{"formula": "cleavage of the Hf–O bond by aqueous F⁻ in the Hf(OH)3-OHf(OH)3 cluster model of HfO2", "case": "3 further explicit waters, etchant at 1 mol/L, a path on which the metal first binds the new group", "xc": "ωB97M-V/SMD//B3LYP-D4", "remark": "this method missed its lab check; includes the metal's uptake of water; the metal may hold too few waters; forms with a further bridge, which can be much lower, were left out", "G(reactant complex) − G(separated reactants) at 25 °C [kJ mol⁻¹]": -40.6, "activation free energy from the separated reactants to the first transition state (Hf–F bond formation) at 25 °C [kJ mol⁻¹]": -14.5, "free energy at 25 °C of the intermediate with the bond unbroken and a new non-aqua ligand on the metal centre, relative to the isolated reactants [kJ mol⁻¹]": -101.9, "G_rel(TS2) at 25 °C (Hf–O bond rupture, isolated reactants = 0) [kJ mol⁻¹]": -48.7, "relative free energy of the product complex (PC) at 25 °C, with the sum of the isolated reactants set to zero [kJ mol⁻¹]": -48.8}
{"formula": "gaseous CoI(CO)2⁺", "case": "quartet, cation of: dicarbonyliodocobalt", "xc": "ωB97M-V//ωB97X-D3(BJ)", "remark": "the doublet is spin-contaminated, so the true gap may differ much; a ground state's spin is unsure", "electronic energy difference E(doublet) − E(quartet) [eV]": 0.12}
{"formula": "amorphous In-Ga-Zn oxide (In:Ga:Zn = 2:1:2)", "case": "O atom (neighbours Ga at 1.97 Å (which has 5 O), Ga at 2.07 Å (4 O), Zn at 2.14 Å (4 O), In at 2.14 Å (4 O); 2.35 Å from the defect) with the most spin in its sphere at an O vacancy (charge +1; the missing O was bonded to 1 In, 1 Ga and 1 Zn; nearest metals Ga at 1.7 Å, Zn at 1.9 Å, In at 2.1 Å, Zn at 3.3 Å and In at 3.4 Å)", "xc": "DFT-r2SCAN", "remark": "not checked against measurements; a learned potential made the glass; this form is never the stable one in HSE06", "A_iso(¹⁷O) [MHz]": -101, "¹⁷O HFC tensor principal value of least magnitude [MHz]": -85.0, "¹⁷O hyperfine tensor eigenvalue of second-largest magnitude [MHz]": -86.0, "largest-magnitude principal value of the ¹⁷O hyperfine tensor [MHz]": -132}
{"formula": "α-cristobalite SiO2(101) with 4.9 Q3 silanols (single Si-OH) per nm²", "case": "reaction O-SiMe3* + N2O → O-SiMe2(OMe)* + N2 (oxidant's insertion; following O-H* + SiMe3(NMe2) → O-SiMe3* + HNMe2; the grafted Si is bonded to one O of the surface), 1.63 nm² cell", "xc": "HSE06-D3(BJ)//r2SCAN+rVV10", "remark": "not checked against measurements", "reactant adsorption energy (negative if bound) [eV]": -0.28, "E(separated products) − E(separated reactants) [eV]": -3.11, "reaction energy ΔE, separated reactants → separated products, at the most favorable site found [eV]": -3.16, "reaction energy from separated reactants to adsorbed products, before desorption [eV]": -3.27, "energy cost of desorbing the gaseous product from the surface [eV]": 0.16}
{"formula": "bare GaN(10-10)", "case": "etch step PF3(g) → F (on 1 Ga) + PF2 (on 1 Ga and 1 N) (PF3 breaking its P-F bond), 0.99 nm² cell", "xc": "rev-vdW-DF2//r2SCAN+rVV10", "remark": "not checked against measurements; the path starts from an adduct; the saddle covers only a later part of the step; the saddle covers only part of the step", "reverse barrier [eV]": 1.30}
{"formula": "gas-phase ligand exchange Si(CH3)3(N(CH3)2) + Zn(C2H5)2 → Si(CH2CH3)(CH3)3 + Zn(N(CH3)2)(C2H5)", "xc": "PW6B95-D3(BJ)//ωB97X-D3(BJ)", "remark": "not checked against measurements", "reaction enthalpy ΔHr (298 K) [kJ mol⁻¹]": 18.5}
{"formula": "InGaZnO4 (amorphous)", "case": "O atom (bonded to 2 In and 1 Zn; to 2 In and 2 Zn without the defect; 2.70 Å from the defect) at interstitial H (charge +1; as a hydroxyl; nearest metals Zn at 2.5 Å, In at 2.6 Å, Ga at 3.0 Å, In at 3.0 Å and In at 3.2 Å)", "xc": "HSE06 on r2SCAN geometries", "remark": "such values missed their lab check; a learned potential made the glass; includes a lasting rearrangement of the glass", "¹⁷O C_Q [MHz]": 4.39}
{"formula": "bare (111)-oriented Cu", "case": "band of the symmetric C-H stretch of CH2 bonded to C and S (one mode per cell) at the reacting site after the step EtSH → SEt* + H* (EtSH dissociates at a bond to H), 0.9 nm² cell", "xc": "rev-vdW-DF2", "remark": "such values missed their lab check in r2SCAN+rVV10; the product may have lower forms", "wave number (harmonic) [1/cm]": 2907}
{"formula": "Si36F8O68 model of FSG (SiOF) containing 7 atom % F", "case": "one Xe atom, at one cell's bottleneck, in a ring of 7 Si and 7 O atoms, centred 2.47 Å from the nearest atom of the undisturbed glass, closest contact Xe to O 2.94 Å", "xc": "rev-vdW-DF2 on r2SCAN+rVV10 geometries", "remark": "not checked against measurements; the glass is a bond-switching model", "permeation barrier (highest point on the lowest-barrier path through the glass, relative to the free gas) [eV]": 1.40, "diffusion activation energy ED (maximum along the most favourable pathway through the glass, measured from the most stable site) [eV]": 1.68}
{"formula": "single gas-phase pair of neutral Co and Re atoms", "case": "lowest electronic state found, head-on collision, by centre-of-mass energy", "xc": "scalar-relativistic PBE0", "remark": "not checked against measurements", "r_min at 300 eV [angstrom]": 0.848, "r_min at 1000 eV [angstrom]": 0.644, "r_min at 3000 eV [angstrom]": 0.4689}
{"formula": "bare Mo(110)", "case": "reaction Mo(CO)6 → Mo(CO)5* + CO* at a full inhibitor layer of hexafluoroacetylacetone (enol) (bound by Hhfac → C5HO2F6* + ½ H2; 2.6 per nm²), less one molecule per cell,, 1.54 nm² cell", "xc": "rev-vdW-DF2//r2SCAN+rVV10", "remark": "not checked against measurements; the top may be a constrained point on the way into the layer", "transition-state energy relative to the separated reactants [eV]": -0.23, "TS energy on the inhibited surface relative to that on the uninhibited surface, each at its best site [eV]": 4.39}
{"formula": "diamond cubic Si", "sg": "Fd-3m", "case": "S on Si's site next to interstitial N, charge +1, Cs symmetry, atom: the defect's N, with 3 Si as neighbours", "xc": "DFT-r2SCAN", "single-atom spring constant k_max along the stiffest direction with all other atoms clamped [eV/Å²]": 46.9, "on-site IFC (intermediate axis, other atoms fixed) [eV/Å²]": 17.3, "lowest eigenvalue of the single-atom Hessian (all other atoms frozen) [eV/Å²]": 3.21}
{"formula": "the reaction Al(acac)(CH3)2* → Al(acac)(CH3)* + CH3* on Al/Ir-terminated IrAl(110)", "case": "acac: acetylacetonate", "xc": "harmonic transition-state theory on RPBE//rev-vdW-DF2", "log10 of the backward rate constant in site⁻¹ s⁻¹ at 300 °C and unit coverages": 3.2, "log10 of the reaction probability per gas-surface collision at 300 °C": -15.6}
{"formula": "amorphous mixed oxide of indium, gallium and zinc in the atomic proportions 4:2:3", "case": "In atom (bonded to 6 O at 2.08 to 2.26 Å), defect-free, quenched sample 4", "xc": "DFT-r2SCAN", "remark": "such values missed their lab check, which had only other elements; a learned potential made the glass", "quadrupole coupling constant C_Q of ¹¹⁵In [MHz]": -155, "quadrupolar asymmetry parameter ηQ": 0.60}
{"formula": "3C-SiC (F-43m) at a substitutional P doping level of 4.5×10²⁰/cm³ (0.926% of Si sites)", "case": "periodic array of neutral dopants, at the undoped r2SCAN lattice", "xc": "DFT-r2SCAN", "remark": "not checked against measurements", "direction-averaged linear strain of the lattice at zero stress [%]": -0.043, "lattice strain Δa/a0 normalised by the number of dopant atoms per unit volume [Å³]": -0.95, "calculated shift in band-gap energy when only the dopants' lattice strain is included [eV]": -0.001}
{"formula": "KAu4Sn6", "sg": "Fddd", "case": "r2SCAN structure, axes a < b < c", "xc": "DFT-r2SCAN", "ballistic conductance per unit area across the (001) plane [×10¹⁵ S/m²]": 0.163, "ballistic conductance per unit area across the (100) plane [×10¹⁵ S/m²]": 0.316, "ballistic conductance per unit area across the (010) plane [×10¹⁵ S/m²]": 0.339, "ballistic conductance per unit area across the (110) plane [×10¹⁵ S/m²]": 0.327, "ballistic conductance per unit area across the (101) plane [×10¹⁵ S/m²]": 0.304, "ballistic conductance per unit area across the (011) plane [×10¹⁵ S/m²]": 0.324}
{"formula": "beta-Ga2O3", "case": "V(Ga)–V(O) complex, charge 0, spin 1/2, on the Ga site with 4 O at a mean 1.84 Å and the O site with 3 Ga at a mean 1.91 Å, about Cs symmetry, nucleus: O with 2 Ga at 1.96 to 1.98 Å, with the most spin", "xc": "DFT-HSE06", "isotropic ¹⁷O HFCC [MHz]": -48.0, "axial component of the ¹⁷O hyperfine tensor, (A∥ − A_iso)/2 [MHz]": -136, "oxygen-17 quadrupole coupling constant (QCC) [MHz]": -14.6, "electric field gradient asymmetry parameter": 0.31, "Voronoi atomic spin population ρ [electrons]": 0.933, "atomic s spin population ρs (PAW sphere) [electrons]": 0.013}
{"formula": "amorphous indium gallium oxide with an atomic In:Ga ratio of 1:5", "case": "O atom (neighbours Ga at 1.86 Å (which has 4 O), In at 2.12 Å (5 O), In at 2.28 Å (6 O), In at 2.56 Å (6 O); 2.75 Å from the defect) at an O vacancy (charge +1; the missing O was bonded to 2 In and 2 Ga; nearest metals Ga at 2.1 Å, In at 2.2 Å, In at 2.2 Å, Ga at 2.6 Å and Ga at 3.1 Å)", "xc": "LAK on r2SCAN geometries", "remark": "a learned potential made the glass; this form is never the stable one in HSE06", "s contribution to the local spin moment in the PAW sphere [electrons]": 0.009, "p contribution to the atom's net spin in its projector augmented-wave (PAW) sphere [electrons]": 0.044}
{"formula": "an isolated pair of neutral Ge and As atoms", "case": "lowest electronic state found", "xc": "scalar-relativistic r2SCAN", "energy separation of the two lowest-lying electronic configurations found at an internuclear distance of 0.25 Å [eV]": 0.49, "energy separation of the two lowest-lying electronic configurations found at an internuclear distance of 0.45 Å [eV]": 0.91, "energy separation of the two lowest-lying electronic configurations found at an internuclear distance of 0.5 Å [eV]": 0.28, "energy separation of the two lowest-lying electronic configurations found at an internuclear distance of 0.6 Å [eV]": 0.23, "energy separation of the two lowest-lying electronic configurations found at an internuclear distance of 2 Å [eV]": 0.29}
{"formula": "Si3N4/Al0.25Ga0.75N structure with polar interfaces", "case": "N atom (bonded to 3 Ga at 1.86 to 1.88 Å; 4.0 Å from the defect's centre; 0.8 Å into the Al0.25Ga0.75N from the interface at the N face (000-1) of Al0.25Ga0.75N) at a Si dangling bond (backed by three N) (charge -1; 1.0 Å into the amorphous Si3N4 from the interface at the N face (000-1) of Al0.25Ga0.75N) in a stack", "xc": "DFT-HSE06", "remark": "one small model of the interface", "N IAO charge (ground state) [e]": -0.92}
{"formula": "bare hexagonal La2O3(0001)", "case": "Cl atom (in Cl3Hf; bonded to Hf, and to La of the surface) of the adsorbed product of the step HfCl4 → HfCl3* + Cl*, coverage 0.83 per nm²", "xc": "HSE06 ΔSCF on r2SCAN+rVV10 geometries", "remark": "not checked against measurements; the product may have lower forms; a little less sure, as it converged slowly", "Cl 2p3/2 binding energy minus that of Cl bonded to Hf in gaseous HfCl4 [eV]": -2.70}
{"formula": "amorphous HfO2 with 6.7 OH per nm²", "case": "reaction [C4H4N]* + HfCl4 → Cl* + [C4H4N]HfCl3 at a full inhibitor layer of pyrrole (bound by pyrrole + OH* → C4H4N* + H2O; 3.3 per nm²), 1.19 nm² cell, gas at 10 Pa", "xc": "transition-state theory on HSE06-D3(BJ)//r2SCAN+rVV10", "remark": "not checked against measurements; from a constrained structure, not a true saddle; in the adsorbed product the ligand only bridges to the surface; one patch of a glass that a learned potential made; other bonds change too; the products lie above the transition state; with estimated vibrations", "base-10 logarithm of the reverse rate coefficient in s⁻¹ at 250 °C": 7.8}
{"formula": "3C-SiC", "sg": "F-43m", "case": "Ta(C) center", "xc": "G0W0@r2SCAN + r2SCAN relaxation energies", "remark": "spin-orbit coupling matters here, and is left out; less sure for a partly filled d or f shell; a charge may not be stable; not converged with the cell's size; not checked against measurements", "double donor level (+2/+1) above Ev [eV]": 0.94}
{"formula": "Y–Gd co-doped polar o-phase Hf0.5Zr0.5O2 (Pca2_1) with Y on 3.12% and Gd on 3.12% of cation sites, compensated by vacancies on 1.56% of O sites", "case": "stress-free, one quasi-random Hf15Zr15YGdO63 cell", "xc": "r2SCAN+rVV10", "crystal density [g/cc]": 8.116, "effective polar-mode frequency [1/cm]": 303}
{"formula": "process HfCl3(g) + e⁻ → HfCl2(g) + Cl⁺(g) + 2e⁻", "xc": "ωB97M-V//ωB97X-D3(BJ)", "remark": "not checked against measurements", "thermodynamic energy threshold E_thr at 0 K [eV]": 18.03}
{"formula": "Ru(EtCp)2 adsorbed on hydroxylated α-Al2O3(0001), with 15.3 bridging OH per nm²", "case": "coverage 0.73 per nm², intact", "xc": "r2SCAN+rVV10", "remark": "not checked against measurements", "adsorption energy, negative when adsorption is favourable [eV]": -1.03}
{"formula": "gas-phase reaction Mg(iPrCp)2 → Mg(iPrCp) + iPrCp", "xc": "ωB97M(2)//PBE0-D3(BJ)", "remark": "not checked against measurements", "reaction enthalpy for bond cleavage at 298 K [kJ mol⁻¹]": 330.8}
{"formula": "single gas-phase pair of neutral Ne and P atoms", "case": "lowest electronic state found, relative to the separate atoms", "xc": "scalar-relativistic ωB97M-V", "remark": "not checked against measurements", "two-body interaction energy at 2.4 Å separation [eV]": 0.434, "two-body interaction energy at 2.6 Å separation [eV]": 0.218, "two-body interaction energy at 2.8 Å separation [eV]": 0.106, "two-body interaction energy at 3 Å separation [eV]": 0.048}
{"formula": "an O vacancy in amorphous In-Zn oxide (In:Zn = 1:1)", "case": "162-atom sample no. 3, Fermi level at the conduction band minimum, against ½O2", "xc": "DD-PBE0", "remark": "a learned potential made the glass; not checked against measurements", "ΔEf(min) + ΔEm(long-range) for charge state +2 [eV]": 2.84}
{"formula": "B2 YRh", "sg": "Pm-3m", "xc": "DFT-PBEsol", "lattice parameter a [angstrom]": 3.383, "experiment": "a = 3.41 Å (CsCl type, 298 K)"}
{"formula": "substitutional O on the Se site in freestanding GaSe monolayer", "xc": "dielectric-dependent range-separated hybrid r2SCAN", "remark": "depends on the cell's size; such values missed their lab check", "acceptor level (0/-1) above Ev [eV]": 3.42, "acceptor level (0/-1) below Ec [eV]": 0.32, "(0/-1) transition level referenced to vacuum [eV]": -3.37}
{"formula": "8-formula-unit perovskite SrTiO3 cell containing 2 Nb in place of Ti and 1 vacant Sr site", "case": "lowest arrangement found, stress-free, space group P2", "xc": "DFT-PBEsol", "remark": "not checked against measurements", "wavenumber of the lowest-lying optic mode at the Brillouin-zone centre (39-atom cell, no LO–TO splitting) [1/cm]": 46, "highest Γ-point optical phonon frequency (39-atom cell, without LO-TO splitting) [1/cm]": 851}